{"compound": "tetragonal SnMg4SiO8", "space_group": "I-4", "method": "r²SCAN+D3(BJ)-ATM", "lowest optical-branch frequency at the BZ center (negative for an imaginary mode) [cm⁻¹]": 100.4, "mean high-frequency relative permittivity": 2.871, "directionally averaged long-wavelength refractive index": 1.694, "extraordinary minus ordinary refractive index": 0.000}
{"compound": "Al3AsSb2", "space_group": "I-4m2", "system": "-1.5% uniaxial strain along [001]", "method": "GGA-PBEsol", "lowest optical-branch frequency at the BZ center (negative for an imaginary mode) [cm⁻¹]": 58.25, "orientation-averaged phonon thermal conductivity at room temperature [W/(m K)]": 27.49, "κL (⊥ c, 300 K) [W/(m K)]": 30.39, "direction-averaged lattice contribution to the thermal conductivity at room temperature with every element isotopically pure [W/(m K)]": 27.96}
{"compound": "orthorhombic Zn4CuIr2", "space_group": "Cmmm", "method": "SevenNet-l3i5 (machine-learned potential)", "lowest optical-branch frequency at the BZ center (negative for an imaginary mode) [cm⁻¹]": 62.28}
{"compound": "monoclinic GaAl2InAs2Sb2", "space_group": "Pm", "system": "-1.5% biaxial strain in the (010) plane", "method": "r²SCAN", "lowest optical-branch frequency at the BZ center (negative for an imaginary mode) [cm⁻¹]": 42.02}
{"compound": "Hg3ZnS2Se2", "space_group": "Cmm2", "method": "r²SCAN", "lowest optical-branch frequency at the BZ center (negative for an imaginary mode) [cm⁻¹]": 13.51}
{"compound": "tetragonal CdGeP2", "space_group": "I-42d", "system": "on the lattice of CdGeAs2", "method": "GGA-PBEsol", "lowest optical-branch frequency at the BZ center (negative for an imaginary mode) [cm⁻¹]": 65.57}
{"compound": "monoclinic Sn4F4I3Br", "space_group": "Cm", "method": "r²SCAN+rVV10", "lowest optical-branch frequency at the BZ center (negative for an imaginary mode) [cm⁻¹]": -49.39}
{"compound": "tetragonal Hg2CdMgSe4", "space_group": "I-42m", "system": "-0.8% uniaxial strain along [100]", "method": "HSE06", "lowest optical-branch frequency at the BZ center (negative for an imaginary mode) [cm⁻¹]": 26.37}
{"compound": "hexagonal Ca4N2ClI", "space_group": "P-6m2", "method": "LDA", "lowest optical-branch frequency at the BZ center (negative for an imaginary mode) [cm⁻¹]": 69.29}
{"compound": "tetragonal AlB2N2P", "space_group": "I-4m2", "system": "at 20 GPa", "method": "r²SCAN", "lowest optical-branch frequency at the BZ center (negative for an imaginary mode) [cm⁻¹]": 292.3, "orientation-averaged phonon thermal conductivity at room temperature [W/(m K)]": 159.3, "κL (⊥ c, 300 K) [W/(m K)]": 175.3, "direction-averaged lattice contribution to the thermal conductivity at room temperature with every element isotopically pure [W/(m K)]": 166.2}
{"compound": "orthorhombic GaInAsSb", "space_group": "Pmm2", "method": "N12", "lowest optical-branch frequency at the BZ center (negative for an imaginary mode) [cm⁻¹]": 36.26}
{"compound": "triclinic NO2", "space_group": "P-1", "method": "r²SCAN+D3(BJ)", "lowest optical-branch frequency at the BZ center (negative for an imaginary mode) [cm⁻¹]": 77.12}
{"compound": "monoclinic CdIrSr2", "space_group": "Cm", "method": "HSE06", "lowest optical-branch frequency at the BZ center (negative for an imaginary mode) [cm⁻¹]": 77.61}
{"compound": "Y3Pt2Ga", "space_group": "P4/mmm", "method": "GGA-PBEsol", "lowest optical-branch frequency at the BZ center (negative for an imaginary mode) [cm⁻¹]": 48.94}
{"compound": "YSc3In4", "space_group": "I4/mmm", "method": "GGA-PBEsol", "lowest optical-branch frequency at the BZ center (negative for an imaginary mode) [cm⁻¹]": 37.56}
{"compound": "Cd3Pt4Hg", "space_group": "I4/mmm", "method": "PET-OMAD-S (machine-learned potential)", "lowest optical-branch frequency at the BZ center (negative for an imaginary mode) [cm⁻¹]": 68.24}
{"compound": "hexagonal SnCuSr", "space_group": "P6_3/mmc", "system": "on the lattice of SrCuGe", "method": "r²SCAN", "lowest optical-branch frequency at the BZ center (negative for an imaginary mode) [cm⁻¹]": 26.04}
{"compound": "monoclinic TlCaSbBr2Cl4", "space_group": "C2", "system": "+3% uniaxial strain along [001]", "method": "GGA-PBEsol", "lowest optical-branch frequency at the BZ center (negative for an imaginary mode) [cm⁻¹]": 25.99, "mean high-frequency relative permittivity": 3.805, "directionally averaged long-wavelength refractive index": 1.951}
{"compound": "tetragonal Na2FrAsS4", "space_group": "I-42m", "system": "+1.5% biaxial strain in the (100) plane", "method": "GGA-PBEsol", "lowest optical-branch frequency at the BZ center (negative for an imaginary mode) [cm⁻¹]": 40.81, "mean high-frequency relative permittivity": 3.933, "directionally averaged long-wavelength refractive index": 1.983}
{"compound": "trigonal Zn2NaRbSb2", "space_group": "P-3m1", "method": "PET-OMat-S (machine-learned potential)", "lowest optical-branch frequency at the BZ center (negative for an imaginary mode) [cm⁻¹]": 37.50}
{"compound": "InGa2As2Sb", "space_group": "P3m1", "method": "PET-OMat-S (machine-learned potential)", "lowest optical-branch frequency at the BZ center (negative for an imaginary mode) [cm⁻¹]": 39.60, "orientation-averaged phonon thermal conductivity at room temperature [W/(m K)]": 4.856, "κL (⊥ c, 300 K) [W/(m K)]": 5.596, "phonon thermal conductivity along the c-axis at room temperature [W/(m K)]": 3.376, "direction-averaged lattice contribution to the thermal conductivity at room temperature with every element isotopically pure [W/(m K)]": 4.890}
{"compound": "monoclinic SnPbMg2Se4", "space_group": "P2/m", "method": "PET-MAD-S 1.6 (machine-learned potential)", "lowest optical-branch frequency at the BZ center (negative for an imaginary mode) [cm⁻¹]": 43.19}
{"compound": "orthorhombic InNaH4", "space_group": "Cmcm", "method": "r²SCAN+D3(BJ)", "lowest optical-branch frequency at the BZ center (negative for an imaginary mode) [cm⁻¹]": 25.43, "mean high-frequency relative permittivity": 3.063, "directionally averaged long-wavelength refractive index": 1.750}
{"compound": "tetragonal CoRhBaAs2", "space_group": "I-4m2", "method": "HSE06", "lowest optical-branch frequency at the BZ center (negative for an imaginary mode) [cm⁻¹]": 90.84}